Simulation summary

r²SCAN (on a learned potential's structures, which DFT didn't relax again where its forces were small, with any size correction from that potential's own relaxations) run on rhombohedral LaGaO3 in R-3c, ion: O, by: vacancy, directions: 3 (remark: here with no correction for the supercell's size) finished: oxygen vacancy migration energy for three-dimensional diffusion = 0.43 eV
r²SCAN run on Nb3Ge in P42/n, No. 86 finished: magnetic moment per atom = 0.00 μB per atom
r²SCAN run on Ba4O(O2)3 in P4mm, (110) surface finished: surface energy = 0.72 J/m^2
HSEsol run on SnBe7Cu16PbSi7Te32 in P-42m, No. 111 finished: mean atomic volume = 25.3 Å^3/atom
r²SCAN run on ScMoP3O12 in R-3, No. 148, Ag_i finished: relaxation volume Ω_rel of an interstitial silver atom = 8.7 Å³, ΔM_tot of the cell on adding one Ag atom = 1 μB
HSE06 run on Pb13TcS14 in R-3 finished: calculated energy gap = 0.00 eV
PBEsol run on Hf5TlB8Bi in P3m1, No. 156 finished: bulk modulus = 125 GPa
r²SCAN+rVV10 run on Bi2SF4 in P-3m1, No. 164 finished: calculated energy gap = 2.42 eV
r²SCAN run on Ge3B7As3N7 in P-3, No. 147 finished: calculated density = 3.48 g/cm^3, energy relative to the most stable decomposition products = 13 meV/atom, atomization energy per atom = 5.83 eV per atom
r²SCAN+rVV10 run on Al2Be3CdHg2Cu2Te10 in C2, No. 5 finished: mean atomic volume = 27.5 Å^3/atom
HSE06 run on GaBiO4 in Cmmm, No. 65 finished: calculated minimum direct energy gap = 0.85 eV
r²SCAN run on W3V2O12 in Pbcn, No. 60 finished: mean atomic volume = 16.8 Å^3/atom
r²SCAN run on Ni7Si16 in Fm-3m, no spin finished: calculated density = 4.67 g/cm^3, atomization energy per atom = 4.92 eV per atom, D(E_F) = 0.281 per eV per atom
HSE06 run on BeSiN2 in Pmc21 finished: calculated energy gap = 6.39 eV
HSE06 run on Ga2Te3 in P42/n finished: calculated minimum direct energy gap = 1.38 eV
r²SCAN run on AlGaNi3Si4 in Imm2, No. 44 finished: magnetic moment per atom = 0.00 μB per atom
HSE06 run on Sn23Sr7Sb2O32 in P1, No. 1 finished: heat of formation = -1.57 eV per atom
a fit to the RPA's screening (on r²SCAN's bands) run on CaGeN2 in I-42d finished: screening wave vector = 1.40 Å⁻¹
r²SCAN run on Rh4Ca3Ge13(110) in Pm-3n, No. 223 finished: surface energy = 0.89 J/m^2
r²SCAN run on CaCd3S4 in Pm-3m finished: heat of formation = -1.14 eV per atom
r²SCAN run on LaLi2BC2 in I4/mmm, No. 139 finished: calculated density = 4.07 g/cm^3, energy relative to the most stable decomposition products = 104 meV/atom, atomization energy per atom = 4.97 eV per atom, D(E_F) = 0.13 per eV per atom
r²SCANh run on Ag14In6Ga7IrO28 in P-3 finished: magnetic moment per atom = 0.00 μB per atom
r²SCAN run on TaKB2O6 in Pna21, No. 33 finished: calculated density = 4.25 g/cm^3, energy relative to the most stable decomposition products = 10 meV/atom, atomization energy per atom = 6.60 eV per atom
r²SCAN run on AlMo2C MAX phase, neutral V_Al finished: ΔM_tot per vacancy = 0.00 μB
r²SCAN run on Ti2NS2 in P-3m1, No. 164 finished: calculated density = 3.79 g/cm^3, energy relative to the most stable decomposition products = 81 meV/atom, atomization energy per atom = 5.60 eV per atom, D(E_F) = 0.28 per eV per atom
r²SCAN run on Ti2HfBa3O9 in P-3m1, No. 164 finished: mean atomic volume = 13.3 Å^3/atom
r²SCAN run on Zn3BePt4 in P4/mmm, No. 123 finished: calculated density = 15.20 g/cm^3, energy relative to the most stable decomposition products = 3 meV/atom, atomization energy per atom = 4.53 eV per atom, D(E_F) = 0.20 per eV per atom
r²SCAN run on Ni3La4O12 in R-3, No. 148 finished: mean atomic volume = 11.6 Å^3/atom
r²SCAN run on ordered Ba0.5Sr1.5GaNbO6 in P4/nmm, No. 129 finished: mean atomic volume = 12.5 Å^3/atom
r²SCAN run on ZrHf5C6 in C2/m, No. 12 finished: elastic shear modulus = 191 GPa, E = 453 GPa
HSE06+D3 run on MgSnS2 in Cmc21 finished: calculated minimum direct energy gap = 2.21 eV, calculated density = 3.69 g/cm^3
r²SCAN run on In4Ag27Ni in Pm-3m, No. 221 finished: calculated density = 10.13 g/cm^3, energy relative to the most stable decomposition products = 40 meV/atom, atomization energy per atom = 2.86 eV per atom, D(E_F) = 0.31 per eV per atom